DFT results

Task: estimate the rSCAN result for LuSeCl (F-43m).
Answer: hole effective mass (harmonic mean over directions) 0.621 m0